First-principles data

crystal; symmetry; system; observed; method; result
sodalite-type zinc selenide; -; -; "ZnSe (phase not stated): band gap 2.7 eV (300 K, direct; zincblende and wurtzite not distinguished)"; DFT-HSE06; calculated band gap 2.36 eV
La2MgTe3Se; Pnma; -; -; DFT-r2SCAN; "density 4.82 g/cm³; energy above competing phases 74 meV/atom; cohesive energy 4.40 eV/atom"
ScAl₇N₈; Cm; -; -; DFT-HSE06; calculated band gap 5.35 eV
Cs₄Nb₂₀S₄₁; R3m; -; -; r2SCAN+rVV10; exfoliation energy 23.5 meV/Å²
TiAl₁₂; R-3; -; -; DFT-r2SCAN; "shear modulus 43 GPa; Young's modulus 112 GPa"
WMo₂Te₆; Cmcm; -; -; DFT-HSE06; calculated least direct gap 1.33 eV
CsSbN₂; Pbca; -; -; DFT-HSE06; "calculated least direct gap 2.51 eV; calculated band gap with spin-orbit coupling 2.47 eV"
MnCo₂B; Pnma; (001) facet; -; DFT-r2SCAN; surface energy 2.75 J/m2